DFT results

compound; symmetry; system; method; remark; result
MoPO5; P4/n, tetragonal; substitutional N on the O site (N_O) (1-fold site), doped with 5% nitrogen; GGA-PBEsol; -; "net spin moment of the cell 2.999 μB; largest spin moment on one atom 0.757 μB"
Nb5Ru; C2/m, monoclinic; substitutional Sc on the Nb site (Sc_Nb) (site 1 of 3), on 1 of 20 sublattice sites; HSE; -; density of states within about 0.4 eV of the Fermi level 0.716 states/eV per atom
Sr6TeSe2I6; C2/m; -; r²SCAN+D3(BJ); -; volume 39.9 Å³/atom
RuO2 (ruthenium dioxide); C2/m, monoclinic; substitutional F on the O site (F_O) (site 1 of 3), on 1 of 24 sublattice sites; SevenNet-l3i5 (machine-learned potential); -; substitution energy -0.55 eV
NaGaTe2; I-42d, tetragonal; substitutional Bi on the Te site (Bi_Te), on 1 of 16 sublattice sites; DFT-LDA; doubtful: it includes the strain energy of another functional's geometry; substitution energy 1.74 eV
Ir3Si; I4/mcm, tetragonal; substitutional Mo on the Ir site (Mo_Ir) (12-fold site), on 1 of 24 sublattice sites; SCAN+rVV10; -; density of states within about 0.4 eV of the Fermi level 0.514 states/eV per atom
AuCu I; -; substitutional Li on the Cu site (Li_Cu), on 1 of 16 sublattice sites; r²SCAN+SOC; -; density of states within about 0.4 eV of the Fermi level 0.289 states/eV per atom
In2GaAl3As6; P1, triclinic; substitutional Zn on the Al site (Zn_Al) (site 2 of 3), on 1 of 12 sublattice sites; GGA-PBEsol; doubtful; substitution energy 0.97 eV
Ba6Mg5Ag; Cmmm, orthorhombic; -; PET-OMAD-S (machine-learned potential); without LO-TO splitting; top optical phonon 165 cm-1
Mo2Ru3Ni (11-20); P-6m2, hexagonal; t_film = 5.4 Å; MACE-MPA-0 (machine-learned potential); -; surface energy 2.64 J/m2
MoCrPt14; P4/mmm; neutral Cr-on-Pt antisite (site 3 of 5), 32-atom cell, from the pure elements; GGA-PBEsol; -; defect formation energy -0.45 eV
RhIn4 (001); P4/mmm, tetragonal; t_film = 12.0 Å; DFT-LDA; -; work function 4.06 eV